First-principles data

Compound	Space group	Method	Result
N-wollastonite (YSiO₂N)	C2/c	DFT (r2SCAN)	average Bader charge of Y 2.27 e; average Bader charge of Si 3.26 e; average Bader charge of O -1.61 e; average Bader charge of N -2.31 e
monoclinic C₁₇H₁₂N₂O₃	Cc	r²SCAN+rVV10	average Bader charge of C 0.26 e; average Bader charge of H 0.17 e; average Bader charge of O -1.24 e; average Bader charge of N -1.34 e
monoclinic Sr₃TcO₆	P2₁/c	DFT (r2SCAN)	average Bader charge of Sr 1.61 e; average Bader charge of Tc 2.57 e; average Bader charge of O -1.23 e
Rb3NpPu3S8	R-3m	r²SCAN+rVV10	average Bader charge of Rb 0.81 e; average Bader charge of Np 2.02 e; average Bader charge of Pu 1.83 e; average Bader charge of S -1.25 e
TiV3	P4/nmm	DFT (r2SCAN)	average Bader charge of Ti 0.42 e; average Bader charge of V -0.13 e
hexagonal Hf₂Fe₃Sn	P6₃/mmc	DFT (r2SCAN)	average Bader charge of Hf 1.30 e; average Bader charge of Fe -0.58 e; average Bader charge of Sn -0.86 e
Sr2MgGa4Al3	P-4m2	DFT (r2SCAN)	average Bader charge of Sr 1.35 e; average Bader charge of Mg 1.47 e; average Bader charge of Ga -1.64 e; average Bader charge of Al 0.80 e
monoclinic Sr₆Ge₂NS	P2₁/c	r²SCAN+rVV10	average Bader charge of Sr 1.34 e; average Bader charge of Ge -2.21 e; average Bader charge of N -2.05 e; average Bader charge of S -1.59 e
orthorhombic NbO₂Br (niobium dioxide bromide)	Pnma	r²SCAN+rVV10	average Bader charge of Nb 2.76 e; average Bader charge of O -1.13 e; average Bader charge of Br -0.51 e
Hf4NbC5	R-3m	DFT (r2SCAN)	average Bader charge of Hf 2.06 e; average Bader charge of Nb 1.88 e; average Bader charge of C -2.02 e
monoclinic Ba₆Zn₇F₂₆	C2/m	DFT (r2SCAN)	average Bader charge of Ba 1.74 e; average Bader charge of Zn 1.50 e; average Bader charge of F -0.81 e
orthorhombic VP₂O₇	Fdd2	r²SCAN+U	average Bader charge of V 2.20 e; average Bader charge of P 3.90 e; average Bader charge of O -1.43 e
MnTi5Te10	P-1	r²SCAN+rVV10	average Bader charge of Mn 0.93 e; average Bader charge of Ti 1.46 e; average Bader charge of Te -0.82 e
tetragonal ordered Mg₀.₅Zn₀.₅Ag	I4̄m2	DFT (r2SCAN)	average Bader charge of Mg 1.57 e; average Bader charge of Ag -0.73 e; average Bader charge of Zn -0.11 e
YNi6Si6	P-4b2	DFT (r2SCAN)	average Bader charge of Y 1.78 e; average Bader charge of Ni -0.55 e; average Bader charge of Si 0.26 e
C18H32Cl2N2O4	P-1	r²SCAN+rVV10	average Bader charge of C 0.29 e; average Bader charge of H 0.07 e; average Bader charge of O -1.21 e; average Bader charge of N -1.07 e; average Bader charge of Cl -0.27 e